DFT results

orthorhombic CeCoSi2 (space group Cmcm, orthorhombic) was studied in r2SCAN, where its density ρ equals 6.38 g/cc, its signed distance to the hull of all other phases (positive above) equals -16 meV/atom, its cohesive energy Ec equals 5.24 eV/atom and its density of states at the Fermi level equals 0.80 per eV per atom. Within r2SCAN, trigonal Hf4Mo4B16H (space group P3m1, trigonal) is found to have a density ρ of 9.38 g/cc, a cohesive energy Ec of 6.52 eV/atom and a density of states at the Fermi level of 0.311 per eV per atom. monoclinic Sb2Te3 (space group P21/c, monoclinic) was studied in r2SCAN+rVV10, where its density ρ equals 6.15 g/cc, its signed distance to the hull of all other phases (positive above) equals 43 meV/atom and its cohesive energy Ec equals 2.71 eV/atom. Experimentally, Sb2Te3 (R-3m) has a cohesive energy of 2.53 eV per atom (heats of formation). Experimentally, Sb2Te3 (rhombohedral, R-3m) has a density of 6.5 g/cm³. Within r2SCAN+rVV10, Nd4As3Se (space group I4/mmm) is found to have a density ρ of 6.79 g/cc, a signed distance to the hull of all other phases (positive above) of 2 meV/atom and a density of states at the Fermi level of 0.22 per eV per atom. MgIn4ON4 (space group Cmc21) was studied in r2SCAN+rVV10, where its density ρ equals 6.22 g/cc, its signed distance to the hull of all other phases (positive above) equals 82 meV/atom and its cohesive energy Ec equals 4.09 eV/atom. Within r2SCAN+rVV10, Sn4TeS3 (space group Pm) is found to have a density ρ of 5.42 g/cc, a signed distance to the hull of all other phases (positive above) of 32 meV/atom and a cohesive energy Ec of 3.63 eV/atom. Within r2SCAN, monoclinic Ta3NbO4(AsO4)4 (space group P21, monoclinic) is found to have a density ρ of 4.94 g/cc, a signed distance to the hull of all other phases (positive above) of 1 meV/atom and a cohesive energy Ec of 5.72 eV/atom. tetragonal GaZr2SbTe2 (space group P-4m2, tetragonal) was studied in r2SCAN, where its density ρ equals 7.50 g/cc, its signed distance to the hull of all other phases (positive above) equals -18 meV/atom, its cohesive energy Ec equals 4.43 eV/atom and its density of states at the Fermi level equals 0.13 per eV per atom. monoclinic Be2GaSi2N5 (space group P21, monoclinic) was studied in r2SCAN, where its density ρ equals 3.99 g/cc, its signed distance to the hull of all other phases (positive above) equals 38 meV/atom and its cohesive energy Ec equals 5.58 eV/atom. AgCuO2 (space group R-3m) was studied in r2SCAN, where its density ρ equals 7.22 g/cc, its signed distance to the hull of all other phases (positive above) equals -48 meV/atom and its cohesive energy Ec equals 3.62 eV/atom. Within r2SCAN+rVV10, tetragonal Ba2MoO4 (space group I4/mmm, tetragonal) (spin-unpolarized) is found to have a density ρ of 6.73 g/cc, a cohesive energy Ec of 5.87 eV/atom and a density of states at the Fermi level of 0.367 per eV per atom. Within r2SCANh, triclinic Ba32Ti7SiN32 (space group P1, triclinic) is found to have a density ρ of 5.71 g/cc and a signed distance to the hull of all other phases (positive above) of 52 meV/atom. monoclinic ZnBeAlPN4 (space group Pc, monoclinic) was studied in r2SCAN, where its density ρ equals 4.17 g/cc, its signed distance to the hull of all other phases (positive above) equals -19 meV/atom and its cohesive energy Ec equals 5.00 eV/atom. Within r2SCAN+rVV10, CdZn3S4 (space group I-42m) is found to have a density ρ of 4.39 g/cc, a signed distance to the hull of all other phases (positive above) of 10 meV/atom and a cohesive energy Ec of 3.25 eV/atom. Within r2SCAN, half-Heusler ZrIrAs is found to have a density ρ of 10.38 g/cc, a signed distance to the hull of all other phases (positive above) of -47 meV/atom and a cohesive energy Ec of 6.28 eV/atom. Within r2SCAN, trigonal Li2YON (space group P3m1, trigonal) is found to have a density ρ of 3.98 g/cc and a cohesive energy Ec of 4.88 eV/atom. Within r2SCAN, hexagonal PrPtSb (space group P-6m2, hexagonal) is found to have a density ρ of 10.15 g/cc and a density of states at the Fermi level of 0.432 per eV per atom. orthorhombic TaCoSi (space group Pnma, orthorhombic) was studied in r2SCAN, where its density ρ equals 11.40 g/cc, its signed distance to the hull of all other phases (positive above) equals -119 meV/atom, its cohesive energy Ec equals 6.43 eV/atom and its density of states at the Fermi level equals 0.22 per eV per atom. monoclinic Pd15PtGe5Te6 (space group Cm, monoclinic) was studied in r2SCAN, where its density ρ equals 9.69 g/cc, its signed distance to the hull of all other phases (positive above) equals 61 meV/atom, its cohesive energy Ec equals 4.11 eV/atom and its density of states at the Fermi level equals 0.36 per eV per atom. orthorhombic Ta6SeS2 (space group Pmmn, orthorhombic) was studied in r2SCAN+rVV10, where its density ρ equals 12.84 g/cc, its cohesive energy Ec equals 7.18 eV/atom and its density of states at the Fermi level equals 0.553 per eV per atom. Within r2SCAN, rhombohedral Be4BO4N (space group R3m, rhombohedral) is found to have a density ρ of 3.13 g/cc and a cohesive energy Ec of 6.34 eV/atom. orthorhombic MgZnSe2 (space group Pmn21, orthorhombic) was studied in r2SCAN+rVV10, where its density ρ equals 4.25 g/cc, its signed distance to the hull of all other phases (positive above) equals 25 meV/atom and its cohesive energy Ec equals 3.35 eV/atom. Within r2SCAN+rVV10, monoclinic Be3ReO2(OH)N2 (space group Pm, monoclinic) is found to have a density ρ of 6.30 g/cc, a signed distance to the hull of all other phases (positive above) of 29 meV/atom and a cohesive energy Ec of 5.91 eV/atom. Within r2SCAN, tetragonal CsTa14Nb4W16S4 (space group P4/mmm, tetragonal) is found to have a density ρ of 14.41 g/cc, a signed distance to the hull of all other phases (positive above) of 34 meV/atom and a density of states at the Fermi level of 0.45 per eV per atom. Within r2SCAN, orthorhombic YCo3Ga2 (space group Cmmm, orthorhombic) is found to have a density ρ of 7.49 g/cc, a signed distance to the hull of all other phases (positive above) of 94 meV/atom, a cohesive energy Ec of 4.29 eV/atom and a density of states at the Fermi level of 0.33 per eV per atom. BeGa2GeAs4 (space group I-42m) was studied in r2SCAN, where its density ρ equals 5.09 g/cc, its signed distance to the hull of all other phases (positive above) equals 10 meV/atom and its cohesive energy Ec equals 3.44 eV/atom. orthorhombic NaCdP (space group Pnma, orthorhombic) was studied in r2SCAN, where its density ρ equals 4.41 g/cc, its signed distance to the hull of all other phases (positive above) equals -96 meV/atom and its cohesive energy Ec equals 2.30 eV/atom. tetragonal MgFe2Ir4Be (space group I41/amd, tetragonal) was studied in r2SCAN, where its density ρ equals 14.50 g/cc, its signed distance to the hull of all other phases (positive above) equals 22 meV/atom, its cohesive energy Ec equals 5.74 eV/atom and its density of states at the Fermi level equals 0.35 per eV per atom. Within r2SCAN, monoclinic GdAg9Au17 (space group Cm, monoclinic) is found to have a density ρ of 15.45 g/cc, a signed distance to the hull of all other phases (positive above) of 37 meV/atom, a cohesive energy Ec of 3.39 eV/atom and a density of states at the Fermi level of 0.29 per eV per atom. monoclinic Cs3Ti8O16 (space group C2/m, monoclinic) was studied in r2SCAN, where its density ρ equals 4.27 g/cc, its signed distance to the hull of all other phases (positive above) equals 28 meV/atom, its cohesive energy Ec equals 6.21 eV/atom and its density of states at the Fermi level equals 0.30 per eV per atom. Within r2SCAN+rVV10, rhombohedral KIn(SH)3 (space group R-3, rhombohedral) is found to have a density ρ of 2.37 g/cc, a signed distance to the hull of all other phases (positive above) of 95 meV/atom and a cohesive energy Ec of 3.03 eV/atom. hexagonal LaSiC6 (space group P6/mmm, hexagonal) was studied in r2SCAN+D4, where its density ρ equals 4.07 g/cc and its density of states at the Fermi level equals 0.244 per eV per atom.